DFT results

## CH₂CCH(a) → CHCCH(a) + H(a) on the Cu(111) facet
rev-vdW-DF2 results
remark: this method missed its lab check
intrinsic activation energy of the surface step, from the adsorbed reactant: 1.34 eV

## the reaction Al(N(CH3)2)(Cp)* → Al(Cp)* + N(CH3)2* on Al-terminated θ-CuAl2(001)
r²SCAN+rVV10//rev-vdW-DF2 results
remark: the same calculation in rev-vdW-DF2 missed its lab check
intrinsic activation energy of the surface step, from the adsorbed reactant: 0.98 eV

## CH₃CH₂CHCH₂(a) → CH₃CHCHCH₂(a) + H(a) on the Mo(110) facet
r²SCAN+rVV10//rev-vdW-DF2 results
remark: the same calculation in rev-vdW-DF2 missed its lab check
intrinsic activation energy of the surface step, from the adsorbed reactant: 0.39 eV
transition-state energy referenced to the vapour-phase reactant: -1.77 eV

## reaction Ru(dmbd)(CO)3* → Ru(dmbd)(CO)2* + CO* on Ru(0001) precovered with 7.5 O per nm², 1.59 nm² cell, dmbd: 2,3-dimethylbutadiene
rev-vdW-DF2 results
remark: this method missed its lab check on clean surfaces' barriers; an adsorbed state may be short-lived
intrinsic activation energy of the surface step, from the adsorbed reactant: 0.30 eV

## reaction Rh(MeCp)* → Rh* + (MeCp)* on Rh(211)
r²SCAN+rVV10//rev-vdW-DF2 results
remark: the same calculation in rev-vdW-DF2 missed its lab check; the slab's lower magnetic state isn't used
intrinsic activation energy of the surface step, from the adsorbed reactant: 0.50 eV

## reaction Ni(iPr-amd)2* → Ni(iPr-amd)* + iPr-amd* on Ni/Si-terminated NiSi(111), iPr-amd: N,N'-diisopropylacetamidinate
optB88-vdW//rev-vdW-DF2 results
remark: the same calculation in rev-vdW-DF2 missed its lab check; the barrier may be far too high, as the path may not begin at the reactant's lowest pose
intrinsic activation energy of the surface step, from the adsorbed reactant: 0.91 eV
transition-state energy referenced to the vapour-phase reactant: -2.89 eV

## elementary step WO₂(CH₃)Cl* + * → WO₂Cl* + CH₃* on W(110)
RPBE//rev-vdW-DF2 results
remark: an earlier saddle may be higher; the saddle is mainly another motion than the bond's breaking
intrinsic activation energy of the surface step, from the adsorbed reactant: 0.67 eV

## the reaction C2H4* → 2 CH2* on Ir(111)
optB88-vdW//rev-vdW-DF2 results
remark: the same calculation in rev-vdW-DF2 missed its lab check
intrinsic activation energy of the surface step, from the adsorbed reactant: 1.52 eV
transition-state energy referenced to the vapour-phase reactant: 0.17 eV

## reaction Ti(CH3CH(CH3)O)2(NH2)* → Ti(CH3CH(CH3)OH)(CH3CH(CH3)O)(NH)* on N/Ti-terminated TiN(100)
optB88-vdW//rev-vdW-DF2 results
remark: the same calculation in rev-vdW-DF2 missed its lab check
intrinsic activation energy of the surface step, from the adsorbed reactant: 1.81 eV

## reaction Ni(CH2CHCH2)(Cp)* → Ni(CH2CHCH)(Cp)* + H* on Ni-terminated δ-Ni2Si(100) (axes b < a < c)
r²SCAN+rVV10//rev-vdW-DF2 results
remark: the same calculation in rev-vdW-DF2 missed its lab check
intrinsic activation energy of the surface step, from the adsorbed reactant: 0.44 eV
transition-state energy referenced to the vapour-phase reactant: -3.12 eV

## dissociation of SiIN(C(CH₃)(NCH₃))(CH₃)* into Me-amd* and SiI* on Co/Si-terminated CoSi(100), Me-amd: N,N'-dimethylacetamidinate
r²SCAN+rVV10//rev-vdW-DF2 results
remark: the same calculation in rev-vdW-DF2 missed its lab check; an adsorbate has partly split; close to its periodic image, so may depend on the cell's size; the slab's lower magnetic state isn't used
intrinsic activation energy of the surface step, from the adsorbed reactant: 0.10 eV

## *SiH₂Br₂ → *SiHBr₂ + *H on t-MoSi₂(112) (tetragonal phase, Si-terminated)
optB88-vdW//rev-vdW-DF2 results
remark: the same calculation in rev-vdW-DF2 missed its lab check
intrinsic activation energy of the surface step, from the adsorbed reactant: 0.45 eV
transition-state energy referenced to the vapour-phase reactant: -0.10 eV

## the reaction AlH(CH3)Cl* → AlHCl* + CH3* on Al/Ni-terminated NiAl(110)
RPBE//rev-vdW-DF2 results
intrinsic activation energy of the surface step, from the adsorbed reactant: 0.86 eV
transition-state energy referenced to the vapour-phase reactant: -0.33 eV

## Nb(CO)₃* → Nb(CO)₂* + CO* on Si-terminated NbSi₂(10-12)
optB88-vdW//rev-vdW-DF2 results
remark: the same calculation in rev-vdW-DF2 missed its lab check
intrinsic activation energy of the surface step, from the adsorbed reactant: 0.30 eV

## elementary step cyclo[C(CH₂CH₃)(SiH₃)CHCHCHCH]* ⟶ cyclo[C(CH₂CH₃)(SiH₂)CHCHCHCH]* + H* on the Ru/Si-terminated (110) facet of RuSi in the CsCl structure
RPBE//rev-vdW-DF2 results
remark: it probably has a faster way to split
intrinsic activation energy of the surface step, from the adsorbed reactant: 0.30 eV
transition-state energy referenced to the vapour-phase reactant: -0.30 eV

## CH₃CCH* → CH₃C* + CH* on Al/Rh-terminated RhAl(110)
RPBE//rev-vdW-DF2 results
intrinsic activation energy of the surface step, from the adsorbed reactant: 2.02 eV
transition-state energy referenced to the vapour-phase reactant: 0.57 eV

## the reaction Mo(NH2)Br3* → Mo(HBr)(NH)Br2* on Mo/N-terminated β-Mo2N(001)
RPBE//rev-vdW-DF2 results
intrinsic activation energy of the surface step, from the adsorbed reactant: 2.65 eV

## decomposition of the PO adsorbate to O and P adatoms on mixed Al/Ir-terminated IrAl(110)
optB88-vdW//rev-vdW-DF2 results
remark: the same calculation in rev-vdW-DF2 missed its lab check
intrinsic activation energy of the surface step, from the adsorbed reactant: 0.60 eV

## Al(CH₂CHCH₂)(CH₃)₂* → Al(CH₂CHCH₂)(CH₃)* + CH₃* on Al/Co-terminated CoAl(110)
RPBE//rev-vdW-DF2 results
remark: a bond is so stretched that an adsorbate may be little more than its pieces; the path may not begin at the reactant's pose
intrinsic activation energy of the surface step, from the adsorbed reactant: 0.53 eV

## reaction Ti(CH3NCH2)* → Ti* + CH3NCH2* on Al-terminated γ-TiAl(110)
RPBE//rev-vdW-DF2 results
remark: the surface itself rearranges; a much lower path may exist
intrinsic activation energy of the surface step, from the adsorbed reactant: 1.87 eV

## Ni(CO)₃* → Ni(CO)₂* + CO* on Si-terminated NiSi₂(111)
RPBE//rev-vdW-DF2 results
remark: the saddle has no imaginary mode on a rigid slab
intrinsic activation energy of the surface step, from the adsorbed reactant: 0.24 eV

## CHC(a) → CH(a) + C(a), Mo₃Si(110), Si termination
optB88-vdW//rev-vdW-DF2 results
remark: the same calculation in rev-vdW-DF2 missed its lab check
intrinsic activation energy of the surface step, from the adsorbed reactant: 1.59 eV

## the reaction chain-C6* → CCCCC* + C* on Si-terminated tetragonal WSi2(112), chain-C6: a chain of bare carbon atoms
RPBE//rev-vdW-DF2 results
remark: the surface itself rearranges; only an estimate, as no saddle converged
intrinsic activation energy of the surface step, from the adsorbed reactant: 1.87 eV

## surface reaction CH₂CO(a) → CH₂(a) + CO(a) on Si-terminated MnP-structured RhSi(011) (axes b < a < c)
r²SCAN+rVV10//rev-vdW-DF2 results
remark: the same calculation in rev-vdW-DF2 missed its lab check
intrinsic activation energy of the surface step, from the adsorbed reactant: 1.11 eV
transition-state energy referenced to the vapour-phase reactant: -0.84 eV

## the reaction B2* → 2 B* on Al-terminated Al3Ti(110)
r²SCAN+rVV10//rev-vdW-DF2 results
remark: the same calculation in rev-vdW-DF2 missed its lab check; the saddle has no imaginary mode on a rigid slab; a lower path, on which other bonds change too, may exist
intrinsic activation energy of the surface step, from the adsorbed reactant: 2.45 eV

## reaction PF₂(a) → PF(a) + F(a) on IrSi(011), Si termination, b < a < c axis convention
r²SCAN+rVV10//rev-vdW-DF2 results
remark: the same calculation in rev-vdW-DF2 missed its lab check
intrinsic activation energy of the surface step, from the adsorbed reactant: 0.51 eV

## dissociation of adsorbed CpH into adsorbed Cp and H on the Al-terminated Al₃Ta(110) surface
RPBE//rev-vdW-DF2 results
intrinsic activation energy of the surface step, from the adsorbed reactant: 0.66 eV
transition-state energy referenced to the vapour-phase reactant: 0.60 eV